DFT results

Crystal, Case, Method, Remark, Result
the reaction AlCpCl* → AlCl* + (Cp)* on Al/Co-terminated CoAl(110), -, harmonic transition-state theory on optB88-vdW//rev-vdW-DF2, the same calculation in rev-vdW-DF2 missed its lab check on barriers, "log₁₀ of the forward rate constant kf (s⁻¹) at 200 °C 9.4; log₁₀ of the forward rate constant kf (s⁻¹) at 300 °C 10.1; log₁₀ of the forward rate constant kf (s⁻¹) at 400 °C 10.6; log₁₀(k_−1/s⁻¹), reverse step, per site with θ = 1 for each reacting adsorbate, T = 300 °C 10.9"
silicon nitride wet-etch step in which aqueous HF with HCl breaks the Si-N bond of the model cluster Si(NHSiH3)2F-NHSiH3, "associative mechanism, 3 additional explicit waters, preformed etchant complex at 1 mol/L", ωB97M-V/SMD//B3LYP-D4, this method missed its lab check; ωB97M-V's Si-N barriers are far below those from measured etch rates, ΔG‡ at 25 °C (maximum rise in G from the reactants or any prior minimum) 46.4 kJ/mol; lg(k/s⁻¹) per bond from Eyring theory at 25 °C and c(preassociated etchant) = 1 mol/L 4.7
the gas-phase dissociative electron attachment e⁻ + Ir(NMe2) → Ir⁻ + NMe2, -, PBE0-D3(BJ)//ωB97X-D3(BJ), not checked against measurements, "Eth (thermochemical, 0 K) 1.31 eV"
F_O defect in amorphous InGaZnO4, "EF at CBM, vs. ½F2 and ½O2, original O-site coordination: 1 Ga (1.92 Å) + 3 Zn (1.94, 1.99, 2.06 Å)", r2SCAN, a learned potential made the glass; not checked against measurements; one site in one model, ΔEf (charge +1) -0.49 eV
gas-phase dissociation TiCpF3⁻ → TiF3⁻ + Cp, -, ωB97M-V//ωB97X-D3(BJ), not checked against measurements, reaction energy for dissociation at 0 K 3.30 eV
"aqueous cleavage of the Si-C bond of Si(OH)3-CH2Cl (a cluster model of a low-k film, as made or after a plasma) by acid hydrolysis with H3O⁺", "with 3 extra explicit water molecules and 1 M etchant, via an associative route other than the lowest route identified", PBE0-D3(BJ)/SMD//B3LYP-D4, "this method missed its lab check; probably too high, as the hydronium must stay beside the bond", ΔG‡ at 25 °C (maximum rise in G from the reactants or any prior minimum) 194.0 kJ/mol
Al(C2H5)(CH3)* → Al(CH3)* + C2H5* on Al-terminated Al3Ti(110), -, r2SCAN+rVV10//rev-vdW-DF2, this method puts whole depositions too far uphill, reaction energy with each species adsorbed separately 0.03 eV
bare Mo(110) slab, "Cl atom (bonded to Si; one of 2 alike) of intact adsorbed Si2Cl6, adsorbed at an areal density of 0.89/nm²", PBEsol ΔSCF on r2SCAN+rVV10 geometries, "its lab check passed, but had no case like this; at best metastable, as a reacted form is lower; a charge-transfer final state, so the main line may lie higher", "Cl 2p3/2 binding energy (referenced to the Fermi level, calibrated to one measured line) 200.40 eV"